First-principles data

Calculations on boron carbide (B4C) (#8) with HSE06 yield a theoretical least direct gap of 4.13 eV. Measurements on B4C (rhombohedral, R-3m) find a band gap of 2.1 eV (298 K, listed as direct).
Calculations on Fe10Re2Dy (#71) with r2SCAN (remark: 4f moments left out) yield a net moment of 1.83 μB per atom.